Calculated properties

r²SCAN gives Zn<sub>2</sub>Ge in Fm-3m an E<sub>form</sub> of 0.1 eV/atom.

LDA predicts that MnFeCo in P3m1 (remark: doubtful: it includes the strain energy of another functional's geometry) has an E<sub>form</sub> of 0.1 eV/atom.

MACE-MPA-0+D3(BJ) (machine-learned potential) gives SnSiO<sub>4</sub> in I4<sub>1</sub>md an E<sub>form</sub> of -2.3 eV/atom.

PET-OMAD-S (machine-learned potential) predicts that HfTi<sub>3</sub>Si<sub>3</sub>Ge in Pm has an E<sub>form</sub> of -0.8 eV/atom.

MACE-MPA-0 (machine-learned potential) gives Ba<sub>2</sub>PbZr<sub>3</sub>O<sub>9</sub> in P4/mmm an E<sub>form</sub> of -3.1 eV/atom.

r²SCAN gives LaYAl<sub>2</sub>O<sub>6</sub> in P4/mmm an E<sub>form</sub> of -3.6 eV/atom.

PET-OMAD-S (machine-learned potential) gives In2PSb in R3m an E<sub>form</sub> of -0.1 eV/atom.

SevenNet-0 (machine-learned potential) predicts that Ga<sub>5</sub>P<sub>2</sub>As<sub>3</sub> in R3m has an E<sub>form</sub> of -0.4 eV/atom.

SevenNet-l3i5 (machine-learned potential) predicts that Pb2HfTiO6 in Fm-3m has an E<sub>form</sub> of -2.4 eV/atom.

MACE-MPA-0+D3(BJ) (machine-learned potential) predicts that In<sub>2</sub>PN in P-4m2 has an E<sub>form</sub> of 0.0 eV/atom.

rev-vdW-DF2 gives Ni<sub>2</sub>SSe in P3m1 an E<sub>form</sub> of -0.3 eV/atom.

r²SCAN gives Ni2AsBr in P-4m2 an E<sub>form</sub> of -0.1 eV/atom.